Calculated properties

| Formula | Symmetry | Case | Theory | Remark | Quadrupole coupling eQVzz/h of ⁹¹Zr [MHz] | Net spin on the atom (in its Voronoi cell) [electrons] |
|---|---|---|---|---|---|---|
| monoclinic ZrO2 | No. 14 | Zn-on-Zr substitution (ZnZr), charge -1, spin 1/2, about C1 symmetry, nucleus: Zr with 7 O at 2.02 to 2.33 Å, 4.67 Å from the atom with the most spin | DD-PBE0 on HSE06 geometries | this charge is never the stable one | -24.3 | 0.002 |
| ZrHfO4 | No. 7 | Y-on-Zr substitution (YZr), polar orthorhombic phase, Hf and Zr in alternate (001) planes, charge +1, spin 1, about C1 symmetry, nucleus: Zr with 7 O at 2.08 to 2.19 Å, 2.13 Å from the atom with the most spin | DD-PBE0 on HSE06 geometries | a lower, rearranged state exists | 11.6 | -0.021 |